Computed values

| Compound | Symmetry | System | Method | Remark | Result |
|---|---|---|---|---|---|
| MgCd<sub>2</sub>ZnS<sub>2</sub>O<sub>2</sub> | Amm2, No. 38 | - | PBE+D3(BJ) | - | cell volume per atom 19.2 Å³ per atom |
| CuNiSe2 | P3m1 | neutral Se-on-Cu antisite (site 1 of 3), 36-atom cell | LDA | - | DOS near E<sub>F</sub> (about ±0.4 eV) 0.553 states/eV per atom |
| Ga<sub>2</sub>AlAs<sub>2</sub>Sb | P3m1, No. 156 | Cd replacing Al (Cd<sub>Al</sub>), substitution level 1/4 | PET-MAD-S 1.6 (machine-learned potential) | - | energy of substitution 0.81 eV |
| Ti<sub>2</sub>SiGe (010) | C2/m, No. 12 | 7.3 Å thin film | PW91 | doubtful: it includes the strain energy of another functional's geometry | surface energy γ 1.57 J/m2 |